Calculated properties

Compound & Space group & Case & Method & Resistivity at 300 K [μΩ cm] & expt. \\
\hline
TiTaN$_2$ & P$\bar{3}$m1 & - & DFT-PBEsol & 23.2 & - \\
Y2C & R-3m & +4.5% biaxial strain in the (0001) plane, other dimensions held & DFT-PBEsol & 77.3 & unstrained Y2C (R-3m): resistivity 446 μΩ cm (293 K) \\